hexagonal YH3O3 [P63/m], (0001) surface, 8.7 Å film by HSE12s -> electron affinity (EA) 1.09 eV
AsB4NP2 [No. 8], (010) surface, 7.6 Å film by PBEsol -> electron affinity (EA) 4.56 eV
BiCuSr [No. 160], (11-20) surface, 9.1 Å film by PBEsol -> electron affinity (EA) 3.32 eV
AuI4K5 [No. 139], (001) surface, 17.3 Å film by HSE06 -> electron affinity (EA) 1.96 eV
GaIn2P2Sb [No. 119], (100) surface, 6.3 Å film by r²SCAN -> electron affinity (EA) 4.68 eV
CsLuTe2 [R-3m], (11-20) surface, 6.6 Å film by r2SCAN+SOC -> electron affinity (EA) 2.56 eV
OsRuTe4 [No. 10], (110) surface, 9.6 Å film by r²SCAN -> electron affinity (EA) 4.29 eV
BaOSb2Sr3 [No. 107], (100) surface, 9.9 Å film by r²SCAN -> electron affinity (EA) 1.99 eV
As2In3Sb [No. 36], (110) surface, 8.6 Å film by HISS -> electron affinity (EA) 3.71 eV
AsBiCa2Cd [No. 36], (100) surface, 8.9 Å film by PBEsol -> electron affinity (EA) 3.50 eV
ScSbTe3 [Pnma], (010) surface, 6.3 Å film by r²SCAN -> electron affinity (EA) 4.73 eV
CaO2Zn [No. 152], (10-10) surface, 15.7 Å film by EV93 -> electron affinity (EA) 1.93 eV
Pb3Se5Sn2, (010) surface slab, about 9 Å thick ({100} on the underlying cubic axes), with Ge for the outermost Sn by HSE12+SOC -> electron affinity (EA) 4.28 eV
ordered Hg0.5Zn0.5Se0.5Te0.5 [No. 31], (110) surface, 7.7 Å film by PBEsol -> electron affinity (EA) 4.18 eV
vacancy-ordered double perovskite Cs2HfBr6 [Fm-3m], (111) surface, 6.2 Å film by r2SCAN+rVV10+SOC -> electron affinity (EA) 2.78 eV
Ba2Cl6Sr [No. 71], (110) surface, 8.2 Å film by optB86b-vdW -> electron affinity (EA) 2.13 eV
In2Ga4Te5Se [Cm], sheet, 1 layer by r2SCAN+D3(BJ)+SOC (remark: doubtful) -> electron affinity (EA) 3.50 eV
CdI6Pb2 [No. 162], 2D sheet, 1 layer by HSE12 -> electron affinity (EA) 3.37 eV
trirutile-type nickel(II) antimonate, (100) surface, 7.0 Å film by PBEsol -> electron affinity (EA) 6.37 eV
ordered In0.2Al0.8As0.2Sb0.8 [No. 160], (11-20) surface, 8.7 Å film by PBEsol -> electron affinity (EA) 4.18 eV
Sc2CS [P63/mmc], (11-20) surface, 8.5 Å film by rev-vdW-DF2 -> electron affinity (EA) 4.07 eV
Mg3S2Se [No. 9], (010) surface, 12.2 Å film by LDA -> electron affinity (EA) 3.66 eV
Bi2InS4Cl [C2/m], (010) surface, 9.7 Å film by r²SCAN -> electron affinity (EA) 4.16 eV
Lu2O5Ti [No. 63], (001) surface, 10.3 Å film by HSE03 -> electron affinity (EA) 1.16 eV